Computed values

cubic AsBaHgRb [F$\bar{4}$3m] was studied in PET-OMAD-S (machine-learned potential), where its shear modulus (Hill average) equals 15.78 GPa, its Young's modulus (Hill average) equals 39.61 GPa, its elastic constant C11 equals 44.88 GPa, its elastic constant C12 equals 17.99 GPa, its elastic constant C44 equals 17.56 GPa and its Poisson's ratio (Hill average) equals 0.255.